formula	space group	method	result
CaAgIn	Pnma	r2SCAN	bare plasma frequency ωpl 3.59 eV; RMS Fermi velocity 5.77 ×10⁵ m/s; product of resistivity and mean free path 23.2 ×10⁻¹⁶ Ω m²; smallest intraband plasma frequency 3.08 eV; ωp,max 3.90 eV; electrical resistivity times electron mean free path (ρ·λ) for transport along the best axis 19.2 ×10⁻¹⁶ Ω m²
cubic ScPdGa3	Pm-3m, No. 221	r2SCAN	bare plasma frequency ωpl 4.41 eV; RMS Fermi velocity 6.04 ×10⁵ m/s; product of resistivity and mean free path 16.2 ×10⁻¹⁶ Ω m²
cubic MgInGa4	F-43m, No. 216	r2SCAN	bare plasma frequency ωpl 9.42 eV; RMS Fermi velocity 12.6 ×10⁵ m/s; product of resistivity and mean free path 7.34 ×10⁻¹⁶ Ω m²
tetragonal PrCu4Al8	I4/mmm, No. 139	r2SCAN	bare plasma frequency ωpl 4.43 eV; RMS Fermi velocity 6.99 ×10⁵ m/s; product of resistivity and mean free path 18.4 ×10⁻¹⁶ Ω m²; smallest intraband plasma frequency 4.36 eV; ωp,max 4.56 eV; electrical resistivity times electron mean free path (ρ·λ) for transport along the best axis 17.0 ×10⁻¹⁶ Ω m²
monoclinic CaPd3As2	C2/m, No. 12	r2SCAN	bare plasma frequency ωpl 2.66 eV; RMS Fermi velocity 3.50 ×10⁵ m/s; product of resistivity and mean free path 26.1 ×10⁻¹⁶ Ω m²; smallest intraband plasma frequency 2.09 eV; ωp,max 3.25 eV; electrical resistivity times electron mean free path (ρ·λ) for transport along the best axis 18.9 ×10⁻¹⁶ Ω m²
Pd8PtCu2	C2/m	r2SCAN	bare plasma frequency ωpl 4.30 eV; RMS Fermi velocity 2.91 ×10⁵ m/s; product of resistivity and mean free path 10.2 ×10⁻¹⁶ Ω m²; smallest intraband plasma frequency 4.09 eV; ωp,max 4.53 eV; electrical resistivity times electron mean free path (ρ·λ) for transport along the best axis 9.16 ×10⁻¹⁶ Ω m²
monoclinic Ba8Ag2Au	C2/m, No. 12	r2SCAN	bare plasma frequency ωpl 1.50 eV; RMS Fermi velocity 2.40 ×10⁵ m/s; product of resistivity and mean free path 56.1 ×10⁻¹⁶ Ω m²; smallest intraband plasma frequency 1.18 eV; ωp,max 1.88 eV; electrical resistivity times electron mean free path (ρ·λ) for transport along the best axis 36.5 ×10⁻¹⁶ Ω m²
monoclinic BaMg3Ga2	C2/m, No. 12	r2SCAN	bare plasma frequency ωpl 3.35 eV; RMS Fermi velocity 5.04 ×10⁵ m/s; product of resistivity and mean free path 24.0 ×10⁻¹⁶ Ω m²; smallest intraband plasma frequency 2.36 eV; ωp,max 4.04 eV; electrical resistivity times electron mean free path (ρ·λ) for transport along the best axis 17.4 ×10⁻¹⁶ Ω m²
cubic ScPtCu4	F-43m, No. 216	r2SCAN	bare plasma frequency ωpl 4.62 eV; RMS Fermi velocity 3.65 ×10⁵ m/s; product of resistivity and mean free path 10.6 ×10⁻¹⁶ Ω m²
monoclinic CuPt2Se4	P2/m, No. 10	r2SCAN	bare plasma frequency ωpl 0.38 eV; RMS Fermi velocity 2.24 ×10⁵ m/s; product of resistivity and mean free path 848 ×10⁻¹⁶ Ω m²; smallest intraband plasma frequency 0.33 eV; ωp,max 0.41 eV; electrical resistivity times electron mean free path (ρ·λ) for transport along the best axis 665 ×10⁻¹⁶ Ω m²
tetragonal ZrTi2Ga5	I4/mmm, No. 139	r2SCAN	bare plasma frequency ωpl 4.05 eV; RMS Fermi velocity 4.84 ×10⁵ m/s; product of resistivity and mean free path 15.8 ×10⁻¹⁶ Ω m²; smallest intraband plasma frequency 3.17 eV; ωp,max 4.42 eV; electrical resistivity times electron mean free path (ρ·λ) for transport along the best axis 13.6 ×10⁻¹⁶ Ω m²
monoclinic Ba4Au2Zn	Cm, No. 8	r2SCAN	bare plasma frequency ωpl 1.83 eV; RMS Fermi velocity 2.58 ×10⁵ m/s; product of resistivity and mean free path 40.9 ×10⁻¹⁶ Ω m²; smallest intraband plasma frequency 1.64 eV; ωp,max 2.11 eV; electrical resistivity times electron mean free path (ρ·λ) for transport along the best axis 31.4 ×10⁻¹⁶ Ω m²
tetragonal SrPd2As2	I4/mmm, No. 139	r2SCAN	bare plasma frequency ωpl 4.85 eV; RMS Fermi velocity 6.98 ×10⁵ m/s; product of resistivity and mean free path 14.8 ×10⁻¹⁶ Ω m²; smallest intraband plasma frequency 4.38 eV; ωp,max 5.67 eV; electrical resistivity times electron mean free path (ρ·λ) for transport along the best axis 11.4 ×10⁻¹⁶ Ω m²
orthorhombic palladium monotelluride	Imm2, No. 44	r2SCAN	bare plasma frequency ωpl 3.86 eV; RMS Fermi velocity 4.90 ×10⁵ m/s; product of resistivity and mean free path 17.3 ×10⁻¹⁶ Ω m²; smallest intraband plasma frequency 2.79 eV; ωp,max 4.58 eV; electrical resistivity times electron mean free path (ρ·λ) for transport along the best axis 12.8 ×10⁻¹⁶ Ω m²
monoclinic calcium ferrate(IV)	P2_1/c, No. 14	r2SCAN+U	bare plasma frequency ωpl 0.94 eV; RMS Fermi velocity 2.48 ×10⁵ m/s; product of resistivity and mean free path 149 ×10⁻¹⁶ Ω m²; smallest intraband plasma frequency 0.91 eV; ωp,max 1.01 eV; electrical resistivity times electron mean free path (ρ·λ) for transport along the best axis 137 ×10⁻¹⁶ Ω m²
orthorhombic ordered Mg1.5Zn1.5Au	Cmcm, No. 63	r2SCAN	bare plasma frequency ωpl 5.75 eV; RMS Fermi velocity 8.35 ×10⁵ m/s; product of resistivity and mean free path 13.9 ×10⁻¹⁶ Ω m²; smallest intraband plasma frequency 5.39 eV; ωp,max 6.38 eV; electrical resistivity times electron mean free path (ρ·λ) for transport along the best axis 12.4 ×10⁻¹⁶ Ω m²
cubic MgVRh2	Fm-3m, No. 225	r2SCAN	bare plasma frequency ωpl 2.39 eV; RMS Fermi velocity 2.19 ×10⁵ m/s; product of resistivity and mean free path 22.5 ×10⁻¹⁶ Ω m²
trigonal Ti2Ru3Ga	P-3m1, No. 164	r2SCAN	bare plasma frequency ωpl 3.27 eV; RMS Fermi velocity 3.23 ×10⁵ m/s; product of resistivity and mean free path 16.3 ×10⁻¹⁶ Ω m²; smallest intraband plasma frequency 2.63 eV; ωp,max 3.54 eV; electrical resistivity times electron mean free path (ρ·λ) for transport along the best axis 14.1 ×10⁻¹⁶ Ω m²
orthorhombic Nb2NiSeS4	Cmcm, No. 63	r2SCAN+rVV10	bare plasma frequency ωpl 1.08 eV; RMS Fermi velocity 2.04 ×10⁵ m/s; product of resistivity and mean free path 94.9 ×10⁻¹⁶ Ω m²; smallest intraband plasma frequency 0.27 eV; ωp,max 1.65 eV; electrical resistivity times electron mean free path (ρ·λ) for transport along the best axis 42.6 ×10⁻¹⁶ Ω m²
monoclinic Pt3AgP	C2/m, No. 12	r2SCAN	bare plasma frequency ωpl 4.25 eV; RMS Fermi velocity 6.02 ×10⁵ m/s; product of resistivity and mean free path 17.7 ×10⁻¹⁶ Ω m²; smallest intraband plasma frequency 3.81 eV; ωp,max 4.80 eV; electrical resistivity times electron mean free path (ρ·λ) for transport along the best axis 13.6 ×10⁻¹⁶ Ω m²
Cu11In9	P2/m	r2SCAN	bare plasma frequency ωpl 6.28 eV; RMS Fermi velocity 10.6 ×10⁵ m/s; product of resistivity and mean free path 13.8 ×10⁻¹⁶ Ω m²; smallest intraband plasma frequency 5.26 eV; ωp,max 7.21 eV; electrical resistivity times electron mean free path (ρ·λ) for transport along the best axis 10.9 ×10⁻¹⁶ Ω m²
trigonal Ba3Cr2NbO9	P-3m1, No. 164	r2SCAN+U	bare plasma frequency ωpl 0.61 eV; RMS Fermi velocity 1.54 ×10⁵ m/s; product of resistivity and mean free path 221 ×10⁻¹⁶ Ω m²; smallest intraband plasma frequency 0.24 eV; ωp,max 0.73 eV; electrical resistivity times electron mean free path (ρ·λ) for transport along the best axis 158 ×10⁻¹⁶ Ω m²
Ba6NiAg3	P21/c	r2SCAN	bare plasma frequency ωpl 1.74 eV; RMS Fermi velocity 2.62 ×10⁵ m/s; product of resistivity and mean free path 45.8 ×10⁻¹⁶ Ω m²; smallest intraband plasma frequency 1.46 eV; ωp,max 1.97 eV; electrical resistivity times electron mean free path (ρ·λ) for transport along the best axis 37.8 ×10⁻¹⁶ Ω m²
tetragonal CaIn2Ga	P4/mmm, No. 123	r2SCAN	bare plasma frequency ωpl 7.45 eV; RMS Fermi velocity 11.4 ×10⁵ m/s; product of resistivity and mean free path 10.4 ×10⁻¹⁶ Ω m²; smallest intraband plasma frequency 7.35 eV; ωp,max 7.64 eV; electrical resistivity times electron mean free path (ρ·λ) for transport along the best axis 9.85 ×10⁻¹⁶ Ω m²
tetragonal Ti4SnSb	I4mm, No. 107	r2SCAN	bare plasma frequency ωpl 1.97 eV; RMS Fermi velocity 2.34 ×10⁵ m/s; product of resistivity and mean free path 31.5 ×10⁻¹⁶ Ω m²; smallest intraband plasma frequency 1.92 eV; ωp,max 2.06 eV; electrical resistivity times electron mean free path (ρ·λ) for transport along the best axis 28.7 ×10⁻¹⁶ Ω m²
tetragonal MgNiGe2	P4/nmm, No. 129	r2SCAN	bare plasma frequency ωpl 5.86 eV; RMS Fermi velocity 8.29 ×10⁵ m/s; product of resistivity and mean free path 12.2 ×10⁻¹⁶ Ω m²; smallest intraband plasma frequency 2.83 eV; ωp,max 6.89 eV; electrical resistivity times electron mean free path (ρ·λ) for transport along the best axis 8.91 ×10⁻¹⁶ Ω m²
tetragonal SrIr2Al2	I4/mmm, No. 139	r2SCAN	bare plasma frequency ωpl 4.41 eV; RMS Fermi velocity 5.62 ×10⁵ m/s; product of resistivity and mean free path 15.7 ×10⁻¹⁶ Ω m²; smallest intraband plasma frequency 3.78 eV; ωp,max 5.45 eV; electrical resistivity times electron mean free path (ρ·λ) for transport along the best axis 10.5 ×10⁻¹⁶ Ω m²
orthorhombic In5Ge	Cmmm, No. 65	r2SCAN	bare plasma frequency ωpl 7.89 eV; RMS Fermi velocity 11.6 ×10⁵ m/s; product of resistivity and mean free path 9.79 ×10⁻¹⁶ Ω m²; smallest intraband plasma frequency 5.83 eV; ωp,max 9.03 eV; electrical resistivity times electron mean free path (ρ·λ) for transport along the best axis 7.69 ×10⁻¹⁶ Ω m²
rhombohedral Sc6TaO12	R-3, No. 148	r2SCAN	bare plasma frequency ωpl 0.92 eV; RMS Fermi velocity 0.94 ×10⁵ m/s; product of resistivity and mean free path 59.7 ×10⁻¹⁶ Ω m²; smallest intraband plasma frequency 0.88 eV; ωp,max 0.94 eV; electrical resistivity times electron mean free path (ρ·λ) for transport along the best axis 56.4 ×10⁻¹⁶ Ω m²
Mn4Co3Rh	I4/mmm	r2SCAN	bare plasma frequency ωpl 4.29 eV; RMS Fermi velocity 3.67 ×10⁵ m/s; product of resistivity and mean free path 11.0 ×10⁻¹⁶ Ω m²; smallest intraband plasma frequency 4.22 eV; ωp,max 4.33 eV; electrical resistivity times electron mean free path (ρ·λ) for transport along the best axis 10.6 ×10⁻¹⁶ Ω m²
Ca2MgAl	Fm-3m	r2SCAN	bare plasma frequency ωpl 4.64 eV; RMS Fermi velocity 7.08 ×10⁵ m/s; product of resistivity and mean free path 16.3 ×10⁻¹⁶ Ω m²
monoclinic Sr3TaO6	P2_1/c, No. 14	r2SCAN	bare plasma frequency ωpl 0.57 eV; RMS Fermi velocity 0.82 ×10⁵ m/s; product of resistivity and mean free path 140 ×10⁻¹⁶ Ω m²; smallest intraband plasma frequency 0.44 eV; ωp,max 0.70 eV; electrical resistivity times electron mean free path (ρ·λ) for transport along the best axis 107 ×10⁻¹⁶ Ω m²